Simulation summary

LaPd$_7$Cu$_5$ (Imm2) | r2SCAN meta-GGA | magnetic moment: 0.00 μ_B/atom
Ba$_8$Ca$_3$Nb$_5$O$_{24}$ (I4/mmm) | r2SCAN meta-GGA | magnetic moment: 0.03 μ_B/atom
CsAsTeO$_6$ (P312) | HSE06 hybrid DFT | calculated minimum direct band gap: 5.20 eV | crystallographic density D$_x$: 4.76 g cm⁻³ | E$_{compound}$ − E$_{competing}$ phases: -48 meV per atom
GaAlO$_3$ (Pna2$_1$) | r2SCAN+rVV10 | highest piezoelectric coupling k² for thickness-longitudinal vibration: 0.9 % | maximum longitudinal piezoelectric strain coefficient: 2.73 pC/N | highest longitudinal piezoelectric stress constant: 0.60 C/m² | maximum effective transverse piezoelectric coefficient e$_{31}$,f: 0.43 C/m² | highest longitudinal piezoelectric g constant: 22.9 mV m/N | (e$_{31}$,f²/ε)_max: 1.5 GPa
AgSeO₄ (C2/c, No. 15) | r2SCAN meta-GGA (remark: without scattering by spins) | phononic thermal conductivity κ$_{ph}$ parallel to the crystallographic a axis at 300 K from the BTE at the r2SCAN level: 3.82 W/(m K) | lattice contribution to the thermal conductivity along b at 300 K (Boltzmann transport, r2SCAN meta-GGA): 1.16 W/(m K) | c-axis lattice thermal conductivity at 300 K from the Boltzmann transport equation with r2SCAN: 3.77 W/(m K) | average lattice thermal conductivity κ$_L$ at 300 K without isotope scattering (Boltzmann transport equation, r2SCAN): 2.87 W/(m K) | lattice thermal conductivity along the most conductive direction at 300 K (BTE, r2SCAN): 4.46 W/(m K)
LiGe$_3$SbTe$_5$ (10$\bar{1}$7) (R3m) | r2SCAN meta-GGA (remark: perhaps lowered by a distortion) | E$_{surf}$: 0.24 J/m^2
spinel Ni$_2$GeO$_4$ | r2SCAN+U with the gap of HSE06, with independent particles | imaginary part of the film's refractive index at 365 nm: 0.00 | 365 nm refractive index (RI) of the film: 2.11
HfMnGe (P$\bar{6}$2m) | r2SCAN meta-GGA | modulus of rigidity (G): 83 GPa | modulus of elasticity in tension: 203 GPa
Sr7Bi3O2 (I4/mmm) | r2SCAN+rVV10 | V/N: 29.6 Å³ per atom
kesterite Ag$_2$ZnSiS$_4$, temperature: 100 | r2SCAN meta-GGA | c-axis lattice thermal conductivity at 100 K from the Boltzmann transport equation with r2SCAN: 2.42 W/(m K)
tetradymite Bi$_2$Te$_2$S | r2SCAN+rVV10 | crystallographic density D$_x$: 7.31 g cm⁻³ | E$_{compound}$ − E$_{competing}$ phases: -10 meV per atom | cohesion energy: 2.95 eV/atom [measured: density = 7.237 g/cm³ (tetradymite, natural mineral)]
vysotskite (PdS) (P42/m), (210) surface | r2SCAN meta-GGA | E$_{surf}$: 0.97 J/m^2
ZnHf$_4$N$_3$ (P6$_3$/mmc) | r2SCAN meta-GGA | spin polarization P of the electric current (P < 0 for minority spin): 0.00 % | minimum plasma energy ħω_p over all directions: 3.09 eV | maximum directional plasma frequency ω$_p$,max: 3.39 eV | ρ × λ: 19.1 10⁻¹⁶ Ω m² | resistivity × electron MFP, best axis: 17.9 10⁻¹⁶ Ω m² | product of bulk resistivity and mean free path along the least favourable axis: 22.1 10⁻¹⁶ Ω m²
Hf$_2$CSb (P6$_3$/mmc) | r2SCAN+rVV10 | bulk modulus B: 157 GPa
LiTiSi$_2$O$_6$ clinopyroxene (C2/c) | r2SCAN meta-GGA | ΔH$_f$: -2.97 eV/atom
Sr$_4$Hf$_3$TiO$_{12}$ (P$\bar{1}$) | Boltzmann equation in r2SCAN | Wigner coherence term as a fraction of the total lattice thermal conductivity at 300 K (r2SCAN, Boltzmann transport): 28.32 % | ratio of κ$_L$ in the most conductive direction to that in the least conductive at 300 K (Boltzmann transport, r²SCAN): 1.09 | minimum over directions of the lattice thermal conductivity κ$_l$ at 300 K from r2SCAN Boltzmann transport: 2.44 W/(m K) | r2SCAN Boltzmann-equation mean phonon linewidth relative to frequency at 300 K: 3.95 % | directionally averaged lattice thermal conductivity κ$_L$ at 300 K from the r2SCAN phonon BTE: 2.57 W/(m K) | mean phonon thermal conductivity κ$_{ph}$ at 300 K and 20 nm grain size calculated with the r2SCAN functional: 1.9 W/(m K)
LaRuAuGe$_2$ (P4/nmm) | r2SCAN meta-GGA | V/N: 19.9 Å³ per atom
MgCd$_2$S$_3$ (Imm2) | HISS | calculated E$_g$ (HISS): 3.30 eV | calculated HISS minimum direct gap minus fundamental gap: 0.00 eV
NiAs-type TiS, start: r²SCAN | G₀W₀@r2SCAN | G0W0 quasiparticle lifetime of electrons 2 eV above the Fermi level: 3.6 fs | mean free path for inelastic scattering of 2 eV electrons at the G0W0 level: 1.2 nm | inelastic lifetime τ of 2 eV holes in the G0W0 approximation: 3.5 fs | hole IMFP at 2 eV (G0W0): 1.4 nm | mean free path for inelastic scattering of 5 eV electrons at the G0W0 level: 0.6 nm
AgZnInTe3 (C222), (101) surface | r2SCAN meta-GGA | E$_{surf}$: 0.28 J/m^2
ZrNi5B2 (Amm2) | r2SCAN meta-GGA | magnetic moment: 0.00 μ_B/atom
Al$_2$(CN$_2$)$_3$ (R$\bar{3}$c) | r2SCAN+rVV10 | magnetic moment: 0.00 μ_B/atom
BaAg (Pnma) | r2SCAN+rVV10 | plasma frequency ω$_p$ along a: 2.30 eV | intraband plasma frequency for b-axis polarisation: 2.79 eV | plasma frequency along the c axis: 2.46 eV | maximum directional plasma frequency ω$_p$,max: 2.79 eV
double perovskite La$_2$MnTiO$_6$ | r2SCAN+U | crystallographic density D$_x$: 6.19 g cm⁻³ | E$_{compound}$ − E$_{competing}$ phases: -24 meV per atom
CrSnAsO$_6$ (P4$_2$nm) | HSE06 hybrid DFT | Λ at κ$_{cum}$/κ$_L$ = 0.5 (HSE06 phonon BTE, 300 K): 129.1 nm | four-phonon scattering fraction for heat-carrying phonons at 300 K (BTE, HSE06): 2.2 %
FeVMoO7 (P-1) | PBEsol+DMFT at 600 K with no U on the anions, paramagnetic, at long wavelengths | long-wavelength refractive index from DMFT: 2.226
Y3Rh4Hg (R-3m), (01-18) surface | DFT (PBEsol) | E$_{surf}$: 1.46 J/m^2
Mg2TeSe (R3m) | HSE06+D3 | calculated VBM–CBM gap: 2.75 eV
monoclinic Cd$_3$TeO$_6$ | r2SCAN meta-GGA | bulk modulus B: 145 GPa
Au$_4$Al$_3$ (I4/mmm) | time-dependent r2SCAN | main EELS peak energy (TDDFT): 20.0 eV
CuMnVO$_4$ (Cmcm) | r2SCAN+U | magnetic moment: 0.00 μ_B/atom
Ba$_6$Rh$_2$Au (P$\bar{3}$1m) | r2SCAN meta-GGA | V/N: 43.5 Å³ per atom